{"formula": "Mo3Si (trimolybdenum silicide)", "sg": "Pm-3n", "case": "La diffusion via vacancies, occupying the Mo lattice site, associated with a missing Mo atom", "xc": "DFT-r2SCAN", "Bader charge on La at the saddle point [e]": 0.77, "magnetic moment of La at the transition state [Bohr magnetons]": 0, "defect relaxation volume in the saddle-point configuration [Å^3]": 11.7, "nearest lanthanum-molybdenum distance at the transition state [Å]": 2.42, "nearest lanthanum-silicon distance at the transition state [Å]": 2.83}
{"formula": "Nb (columbium)", "sg": "Im-3m", "case": "La at a substitutional site", "xc": "DFT-r2SCAN", "net Bader charge of lanthanum [e]": 0.17, "magnetic moment on the La atom [Bohr magnetons]": 0, "relaxation volume [Å^3]": 8.8, "shortest La-Nb interatomic distance [Å]": 2.95}
{"formula": "NbC", "sg": "Fm-3m", "case": "La on Nb's site", "xc": "DFT-r2SCAN", "net Bader charge of lanthanum [e]": 1.47, "magnetic moment on the La atom [Bohr magnetons]": 0, "relaxation volume [Å^3]": 13.8, "shortest La-C interatomic distance [Å]": 2.41}
{"formula": "IrSi (iridium monosilicide)", "sg": "Pnma", "case": "La incorporated on the Ir sublattice", "xc": "DFT-r2SCAN", "net Bader charge of lanthanum [e]": 1.49, "magnetic moment on the La atom [Bohr magnetons]": 0, "relaxation volume [Å^3]": 25.2, "shortest La-Ir interatomic distance [Å]": 2.68, "shortest La-Si interatomic distance [Å]": 2.98}
{"formula": "hexagonal lanthanum sesquioxide", "sg": "P-3m1", "case": "pair made of Si incorporated on the La sublattice and the H interstitial, net charge +2 e", "xc": "DFT-r2SCAN", "Bader charge of one La atom 3.3 Å from the defect center [e]": 2.11, "Bader charge of one O atom 3.5 Å from the defect center [e]": -1.40, "average Bader charge of 2 La atoms 3.6 Å from the defect center [e]": 2.12, "average Bader charge of 2 O atoms 3.7 Å from the defect center [e]": -1.36, "average Bader charge of 2 La atoms 3.9 Å from the defect center [e]": 2.10, "average Bader charge of 2 La atoms 4.6 Å from the defect center [e]": 2.11}
{"formula": "Ni2Si", "sg": "Pnma", "case": "La on Si's site", "xc": "DFT-r2SCAN", "net Bader charge of lanthanum [e]": 1.02, "magnetic moment on the La atom [Bohr magnetons]": 0, "relaxation volume [Å^3]": 20.0, "shortest La-Ni interatomic distance [Å]": 2.50, "shortest La-Si interatomic distance [Å]": 3.16}